Computed values

With PBEsol, we obtain for eta2-CuAl (C2/m) (remark: not checked against measurements) a Fermi surface area summed over both spins of 25.4 Å⁻², a mean Fermi velocity of 11.2 ×10⁵ m/s and a density of states at the Fermi level of 0.203 states/(eV atom).
Calculations on Chevrel-phase Mo3S4 (r2SCAN structure) with r²SCAN+SOC yield a ballistic conductance per area (across the (0001) plane) of 0.216 ×10¹⁵ S/m², a ballistic conductance per area (across the (10-10) plane) of 0.199 ×10¹⁵ S/m², a ballistic conductance per area (across the (11-20) plane) of 0.199 ×10¹⁵ S/m² and a ballistic conductance per area (across the (10-11) plane) of 0.205 ×10¹⁵ S/m².
Calculations on the etch step *Ir + *O → IrO(g) (the Ir is an adatom, and takes O from the terrace) on Ir(111) with 1.0×10¹⁴ cm⁻² O adsorbed on the terrace (1.02 nm² cell) with rev-vdW-DF2//r²SCAN+rVV10 (remark: not checked against measurements; a higher saddle may lie on the way; the open-shell product is less sure) yield an overall barrier (largest rise from any state to a later one, desorption included) of 4.85 eV.
With PBEsol, we obtain for antipolar orthorhombic (Pbca) ZrO2 doped with 6.25 cat.% Y, charge-compensated by oxygen vacancies on 1.56% of the O sites (clamped to the polar phase's (001) plane at -3% biaxial strain, in its own lowest orientation, one quasi-random Zr30Y2O63 cell) (remark: not checked against measurements) a shortest edge of the pseudocubic cell of 4.914 Å, a middle edge of the pseudocubic cell of 5.107 Å and a longest edge of the pseudocubic cell of 5.310 Å.
Calculations on the gas-phase dissociative ionization e⁻ + AlMe2(tBu) → AlMe(tBu) + CH3⁺ + 2 e⁻ with PBE0-D3(BJ)//ωB97X-D3(BJ) (remark: not checked against measurements) yield a thermochemical threshold energy at 0 K of 13.35 eV.
Calculations on the lanthanum vacancy (V(La)) in hexagonal La2O3 (charge -2, spin 1/2, about Cs symmetry, nucleus: O with 4 La at 2.36 to 2.53 Å, 2.98 Å from the atom with the most spin) with r²SCAN on HSE06 geometries (remark: this charge is never the stable one; the state is in doubt; in a test radical the isotropic part was over 25% off the all-electron value) yield an isotropic ¹⁷O hyperfine coupling a of -5.84 MHz and an axial ¹⁷O hyperfine coupling b (A∥ = a + 2b) of -6.14 MHz.
With r²SCAN+rVV10, we obtain for polar orthorhombic (Pca21) Hf0.5Zr0.5O2 with Mg on 6.25% of the cation sites and compensating vacancies on 3.12% of the O sites ((001) film at -2% biaxial strain, one quasi-random Hf15Zr15Mg2O62 cell) an effective coordination number of Mg of 5.2, a mean bond length of Mg of 2.058 Å, an effective coordination number of Hf of 6.7, a mean bond length of Hf of 2.109 Å, an effective coordination number of Zr of 6.6 and a mean bond length of Zr of 2.128 Å.
With PBEsol, we obtain for Cl on Rh's site in Rh (Fm-3m) (remark: not checked against measurements) a formation energy relative to that of Cl's most stable site of 0.00 eV.
With optB88-vdW//rev-vdW-DF2, we obtain for Ru(C2H4) adsorbed on Ru(10-15) (remark: the same calculation in rev-vdW-DF2 missed its lab check) a formation energy (against Ru(s), CH4(g) and H2(g)) of 1.10 eV.
Calculations on the gas-phase electron-impact dissociative ionization Si(OH) + e⁻ → OH⁺ + Si + 2e⁻ with ωB97M-V//ωB97X-D3(BJ) (remark: not checked against measurements) yield a thermochemical threshold energy at 0 K of 18.07 eV.
With rev-vdW-DF2, we obtain for a substitutional tantalum impurity on a host site 0.7 Å below the stepped (321) face of molybdenum a height of Ta above the clean surface's top atoms of -0.64 Å, a displacement of Ta from the lattice site of 0.11 Å, a distance from Ta to the nearest Mo of 2.69 Å, a Bader charge of Ta of 0.44 e and a largest displacement of a host atom of 0.05 Å.
With HSE06 on r²SCAN geometries, we obtain for a Zn atom (bonded to 5 O; 2.13 Å from the defect) at an O vacancy (charge +2; the missing O was bonded to 1 In, 1 Ga and 2 Zn; nearest metals Zn at 2.0 Å, Ga at 2.1 Å, Zn at 2.1 Å, In at 2.9 Å and Zn at 3.1 Å) in amorphous InGaZnO4 of low density (4.75 g/cm³) (remark: such values missed their lab check; a learned potential made the glass) a quadrupole coupling C_Q of ⁶⁷Zn of -26.1 MHz.
Calculations on rock salt Al0.75Sc0.25N with Hf on 18.8% of the cation sites and compensating vacancies on 6.25% of the cation sites (stress-free, one quasi-random Al24Sc12Hf9N48 cell) with r²SCAN+rVV10 (remark: this method missed its lab check) yield an energy relative to the wurtzite phase of -8.7 meV per formula unit.
Calculations on gold incorporated on the hafnium sublattice (Au(Hf)) in monoclinic HfO2 (P2_1/c) (charge 0, spin 1/2, about C1 symmetry, nucleus: Hf with 7 O at 2.04 to 2.25 Å, 3.49 Å from the atom with the most spin) with DD-PBE0 on HSE06 geometries (remark: this charge is never the stable one) yield a net spin on the atom (in its Voronoi cell) of -0.001 electrons.
With rev-vdW-DF2//r²SCAN+rVV10, we obtain for the reaction H(g) → H(surface) on diamond (100) surface, initially bare with (2×1) symmetric dimers, with 2.0 × 10¹⁴ H atoms/cm² adsorbed (1.01 nm² cell) (remark: r2SCAN+rVV10 missed its lab check on metals; r2SCAN+rVV10's magnetism here may be an artefact) a mean reaction energy (from zero up to this coverage) of -4.39 eV.
Calculations on surface-bound SiCl3F on (10-11)-oriented hexagonal MoSi2 with silicon termination with optB88-vdW//rev-vdW-DF2 (remark: the same calculation in rev-vdW-DF2 missed its lab check on binding energies) yield a harmonic free energy of adsorption at 10 Pa (200 °C) of 0.69 eV, a harmonic free energy of adsorption at 10 Pa (300 °C) of 0.93 eV and a harmonic free energy of adsorption at 10 Pa (400 °C) of 1.16 eV.
Calculations on ScGe2 (Cmcm) (r2SCAN structure, axes c < a < b) with r²SCAN+SOC yield a mean Fermi velocity of 8.13 ×10⁵ m/s.
With r²SCAN+rVV10 with HSE06 band edges, we obtain for gallium incorporated on the arsenic sublattice (Ga(As)) in monoclinic As2Se3 (P2_1/c) (on the 4e site with 3 Se neighbours at a mean 2.42 Å, in the growth that favours it most, with chemical potentials relative to the elements of -1.39 eV for Ga and 0 eV for As) (remark: not checked against measurements) a formation energy with Fermi level at valence band top (charge 0) of 0.72 eV and a formation energy with Fermi level in mid gap of 0.72 eV.
Calculations on SiPh(OMe)3 adsorbed on amorphous SiO2 with 2.1 OSiMe3 and 2.1 OH per nm² (coverage 0.69 per nm², intact) with RPBE-D3//r²SCAN+rVV10 (remark: not checked against measurements; distant slab atoms move, so it may depend on the cell's size; one small patch, and a learned potential made the glass; the surface is metastable, as it has a lower form) yield an adsorption energy (negative if bound) of -0.79 eV.
Calculations on the reaction Ti(HF)(NH)F* → Ti(NH)F* + HF* on N/Ti-terminated TiN(100) with rev-vdW-DF2 (remark: freeing the products takes more than this barrier; a reactant or product has no intact minimum) yield a Ti-F distance in the transition state (breaking bond) of 3.12 Å, a magnitude of the transition state's imaginary frequency (rigid slab) of 63 cm-1, a net Bader charge on the adsorbate in the transition state of -0.40 e and a zero-point correction to the forward barrier of -0.01 eV.
With HSE06-D3(BJ)//r²SCAN+rVV10, we obtain for the reaction RuO4 → RuO4* (in which the surface's Si-N bond parts) at a full inhibitor layer of acetylacetone (enol) (bound by Hacac + NH2* → C5H7O2* + NH3; 3.4 per nm²), less one molecule per cell, on non-crystalline Si3N4 with 4.3 surface NH2 and 4.3 surface NH per square nanometer (1.16 nm² cell) (remark: not checked against measurements; from a constrained structure, not a true saddle; its edge-sharing tetrahedra may be unusually reactive; one patch of a glass that a learned potential made; other bonds change too; the slab has a lower form) a transition-state energy (relative to the separated reactants) of 2.65 eV, an activation barrier (from the adsorbed state) of 3.14 eV and a shift of the transition-state energy by the inhibitor (inhibited less uninhibited surface, each at its best site) of 2.10 eV.
Calculations on GeCl4 adsorbed on bare TiSi2(001), Strukturbericht type C54 (coverage 0.64 per nm², reacted: split into Ge (on Si) and 4 × Cl (on Ti), 4 Ge-Cl bonds opened) with rev-vdW-DF2 (remark: not checked against measurements; the thin slab distorts; the surface is metastable, as it has a lower form) yield a reactive adsorption energy from the gas (negative if exothermic) of -6.61 eV.
Calculations on the gas-phase reaction H2O + SiCl(OSiH3)3 → HCl + Si(OH)(OSiH3)3 (second reactant: a molecular model of a chloride; surface modeled: silica) with ωB97M-V//ωB97X-D3(BJ) (remark: not checked against measurements) yield a reaction enthalpy at 298 K of -13.7 kJ/mol, a Gibbs energy of reaction at 100 °C and 1 bar of -11.2 kJ/mol, a Gibbs energy of reaction at 200 °C and 1 bar of -10.9 kJ/mol, a Gibbs energy of reaction at 300 °C and 1 bar of -10.8 kJ/mol and a Gibbs energy of reaction at 400 °C and 1 bar of -10.7 kJ/mol.
Calculations on the reaction SiH2Cl2(g) → SiHCl2* + H* (dissociative adsorption; SiHCl2 goes to the C atom and H to the Si atom) at an atom of a step's edge and a top atom bonded to it (bare C and bare Si) on otherwise H-covered 4H-SiC(0001) with bilayer steps (2.62 nm² cell) with HSE06-D3(BJ)//r²SCAN+rVV10 (remark: r2SCAN+rVV10 missed its lab check on barriers) yield an activation barrier (from the adsorbed state) of 0.27 eV, a transition-state energy (relative to the separated reactants) of -0.56 eV, a reverse barrier of 2.38 eV and an overall barrier (largest rise from any state to a later one) of 0.27 eV.
With PBE0-D3(BJ)//ωB97X-D3(BJ), we obtain for the electron-induced heterolytic cleavage AsCl2Br → AsClBr⁺ + Cl⁻ in the gas phase (remark: not checked against measurements) a thermochemical threshold energy at 0 K of 8.14 eV.
Calculations on the gas-phase ion-pair formation e⁻ + Co(CO)2(NO)(N2) → Co(CO)(NO)(N2)⁻ + CO⁺ + e⁻ with ωB97M-V//ωB97X-D3(BJ) (remark: not checked against measurements; the double hybrid and the other functionals disagree; spin-contaminated) yield a thermochemical threshold energy at 0 K of 14.17 eV.
With rev-vdW-DF2 on r²SCAN+rVV10 geometries, we obtain for one Ar atom in a-SiC:H with 42 at.% H (modeled as Si40C44H60) (at one cell's lowest site, centred 2.26 Å from the nearest atom of the undisturbed glass, closest contact Ar to H 2.44 Å) (remark: not checked against measurements; the glass is a bond-switching model) a solution energy (from the free gas, negative if bound) of 0.08 eV.
Calculations on COOH adsorbed at the (011) face of PtSi with Si termination (axis convention b < a < c) with r²SCAN+rVV10//rev-vdW-DF2 (remark: the same calculation in rev-vdW-DF2 missed its lab check) yield a formation energy (against H2O(g), CH4(g) and H2(g)) of 1.54 eV.
Calculations on the reactant complex of the gas-phase abstraction Ir(MeCp)(chd) + NH2 → Ir(cyclo[C(CH2)CHCHCHCH])(chd) + NH3 (doublet; chd: 1,3-cyclohexadiene) with r²SCAN-D4//ωB97X-D3(BJ) (remark: not checked against measurements) yield an enthalpy at 298 K relative to the separated reactants of -9.5 kJ/mol.
With r²SCAN+rVV10, we obtain for monoclinic (P21/c) ZrO2 with Al on 6.25% of the cation sites, Gd on 6.25% of the cation sites and compensating vacancies on 3.12% of the O sites (stress-free, one quasi-random Zr28Al2Gd2O62 cell) a monoclinic angle of 98.8 degrees and a volume per cation site of 35.04 Å³.
Calculations on the reaction MoCl5 → MoCl4* + Cl* at a full inhibitor layer of acetic acid (bound by AcOH + OH* → C2H3O2* + H2O; 5.7 per nm²), less one molecule per cell, on wurtzite CoO(0001) with 5.7 bridging OH per nm² (a model of cobalt's native oxide) (1.40 nm² cell, gas at 10 Pa) with transition-state theory on optB88-vdW//r²SCAN+rVV10 (remark: not checked against measurements; from a constrained structure, not a true saddle; in the adsorbed product the ligand only bridges to the surface; its electronic state is in doubt; other bonds change too; the rate leaves out the wait in a deeper state, so may be far too fast; the top may be a constrained point on the way into the layer; this method nearly closes the oxide's gap; with estimated vibrations) yield a log10 of the reverse rate constant in s⁻¹ (400 °C) of -2.2.
Calculations on an O atom (neighbours Ga at 1.86 Å (which has 4 O), In at 2.13 Å (5 O), In at 2.23 Å (5 O), In at 2.31 Å (6 O); 2.62 Å from the defect) at an O vacancy (charge +2; the missing O was bonded to 1 In and 2 Ga; nearest metals Ga at 2.0 Å, In at 2.4 Å, Ga at 2.6 Å, Zn at 2.6 Å and In at 3.2 Å) in In-Ga-Zn oxide (amorphous, 1:2:1 metal atomic ratio) (1 eV broadening, energy scale calibrated to ZnO's measured peak) with r²SCAN with a full core hole (remark: not checked against measurements; a learned potential made the glass; includes a lasting rearrangement of the glass) yield a peak cross-section of the O K-edge absorption (1st of 2 peaks) of 1.01 Mb and a peak cross-section of the O K-edge absorption (2nd of 2 peaks) of 0.89 Mb.